[vdW-DF3-opt2] Sc2AlB3N6 [P31m]: computed band gap Eg = 2.4 eV